{"compound": "SrMgF4", "space_group": "Cmc21", "system": "(010) surface, 14.7 Å film", "method": "PBE0@PBE", "computed band gap Eg [eV]": 9.2}
{"compound": "cubic S₃Te", "space_group": "Im3̄m", "system": "(111)-oriented surface, 8.0 Å film", "method": "PBE", "workfunction [eV]": 5.9}
{"compound": "orthorhombic Cs₂LiS₄V", "space_group": "Fddd", "method": "PBEsol", "E_f [eV/atom]": -1.2}
{"compound": "orthorhombic F₂Sn", "system": "(001)-oriented surface, 16.5 Å film", "method": "PBEsol", "remark": "doubtful: the cells may differ in a second way, such as a distortion that only some of them made, so their differences needn't come from the stated change", "ionization potential (IP) [eV]": 5.7}
{"compound": "4H-SiC", "space_group": "P63mc", "system": "(10-10) surface, 10.7 Å film, hydrogen-capped", "method": "r2SCAN", "computed band gap Eg [eV]": 3.0, "expt.": "bulk SiC (4H, P63mc): band gap = 3.26 eV (300 K)"}
{"compound": "hexagonal Al₃NiPd₂Y₃", "space_group": "P6̄", "method": "r2SCAN", "DOS within ~0.4 eV of EF [states/eV per atom]": 0.641}
{"compound": "orthorhombic Hg₂S₂TeZn", "space_group": "Imm2", "method": "r2SCAN", "V/N [Å^3/atom]": 27}
{"compound": "rutile (O₂Ti)", "system": "(100)-oriented surface, 4.6 Å film", "method": "PBEsol", "mean distance to the closest neighbouring atom [angstrom]": 1.816, "slab thickness d between the centres of the outermost atoms [angstrom]": 4.092, "smallest interatomic separation [angstrom]": 1.807}
{"compound": "orthorhombic Al₂InP₃", "space_group": "Imm2", "system": "neutral V_P defect (next to 2 Al and 2 In), 30-atom cell", "method": "PBEsol", "maximum atom-resolved spin moment [Bohr magnetons]": 0.049}
{"compound": "NbP", "space_group": "I41md", "system": "(110) surface, 7.1 Å film", "method": "r2SCAN", "workfunction [eV]": 3.9}
{"compound": "FeB-type HfSi", "space_group": "Pnma", "system": "(010) surface, 7.5 Å film", "method": "rev-vdW-DF2", "computed band gap Eg [eV]": 0.0}
{"compound": "rhombohedral Cd₂SSe", "space_group": "R3̄m", "system": "neutral Cdᵢ defect, 28-atom cell, from the pure elements", "method": "PBE+D3", "remark": "doubtful: it includes the strain energy of another functional's geometry", "energy of formation [eV]": 2.2}
{"compound": "Hf₄S₁₀Zr", "system": "As_S defect (site 3 of 3) in a sheet, 5% As", "method": "PBE", "workfunction [eV]": 6.1}
{"compound": "tetragonal K₂NbO₆Ta", "space_group": "P4/mmm", "system": "neutral V_K defect, 30-atom cell, from the pure elements", "method": "PBEsol", "energy of formation [eV]": 4.4}
{"compound": "CdCl₂", "system": "2D sheet", "method": "r2SCAN", "electron affinity [eV]": 3.7}
{"compound": "monoclinic PtSe₃TeTi", "space_group": "Cm", "system": "2D sheet, 4 layers", "method": "PBE+D3(BJ)", "cleavage energy Ecl [J/m²]": 0.5}
{"compound": "triclinic Fe₄Ni₃PdPt₄", "space_group": "P1", "method": "PBEsol", "net spin moment [μ_B/atom]": 1.3}
{"compound": "β-Ge₂Mo", "system": "(001)-oriented surface, 16.4 Å film", "method": "PBE", "workfunction [eV]": 4.5}
{"compound": "tetragonal AgCeCuGe₂", "space_group": "I4̄m2", "method": "PBE+D3", "net spin moment [μ_B/atom]": 0.2}
{"compound": "GeSe₂", "system": "2D sheet", "method": "PBE", "remark": "doubtful", "workfunction [eV]": 5.7}
{"compound": "orthorhombic MoO₆W", "space_group": "Amm2", "system": "2D sheet, 1 layer", "method": "LDA", "remark": "doubtful", "electron affinity [eV]": 8.3}
{"compound": "orthorhombic Si₂TiZr", "space_group": "Pmn2₁", "method": "PBEsol", "cell length a [angstrom]": 3.700, "length of lattice vector b [angstrom]": 6.697, "length of lattice vector c [angstrom]": 5.141, "mass per unit volume [g/cm³]": 5.090, "mean distance to the closest neighbouring atom [angstrom]": 2.525, "smallest interatomic separation [angstrom]": 2.426}
{"compound": "cubic GaS₈W₄", "space_group": "F4̄3m", "system": "(001)-oriented surface, 14.7 Å film", "method": "PW91", "DOS within ~0.2 eV of EF [states/eV per atom]": 0.485}
{"compound": "B1 NSc", "system": "(110)-oriented surface, 6.3 Å film", "method": "PBEsol", "γ_surf [J/m²]": 2.7}
{"compound": "trigonal CHfW", "space_group": "P3m1", "system": "(112̄0)-oriented surface, 7.8 Å film", "method": "PBE", "mean distance to the closest neighbouring atom [angstrom]": 2.115, "slab thickness d between the centres of the outermost atoms [angstrom]": 6.332, "smallest interatomic separation [angstrom]": 2.005}
{"compound": "monoclinic AlN₅Sc₄", "space_group": "C2/m", "system": "(100)-oriented surface, 9.1 Å film", "method": "SevenNet-0+D3(BJ) (machine-learned potential)", "γ_surf [J/m²]": 3.6}
{"compound": "Ta2NbN3", "space_group": "Ima2", "system": "(010) surface, 13.4 Å film", "method": "PBE", "remark": "doubtful: it includes the strain energy of another functional's geometry", "γ_surf [J/m²]": 3.2}
{"compound": "SnPb4S3Te2", "space_group": "Cm", "method": "LDA", "computed ε(lowest unoccupied) − ε(highest occupied) [eV]": 0.063}
{"compound": "quartz (O₂Si)", "space_group": "P3₂21", "system": "(0001)-oriented surface, 10.9 Å film", "method": "HSE06@PBE", "electron affinity [eV]": 4.1, "expt.": "O2Si (amorphous): electron affinity = 0.9 eV (300 K, approximate)"}
{"compound": "rhombohedral SSb₂Te₂", "space_group": "R3m", "system": "2D sheet, 2 layers", "method": "PBE+D3(BJ)", "mean distance to the closest neighbouring atom [angstrom]": 2.894, "geometric thickness (center to center of the outermost atoms) [angstrom]": 16.82, "mean spacing of neighbouring layers [angstrom]": 9.690}
{"compound": "monoclinic AlMgO₅P", "space_group": "P2₁/c", "method": "RPBE", "remark": "doubtful: it includes the strain energy of another functional's geometry", "E_f [eV/atom]": -2.6, "expt.": "AlMgO5P (phase not stated): formation enthalpy = -2405 kJ/mol"}
{"compound": "tetragonal O₄TaW", "space_group": "P4̄2₁m", "system": "N_O defect (next to 2 Ta and 1 W), 1 in 16", "method": "PBE", "ΔE_sub [eV]": 2.8}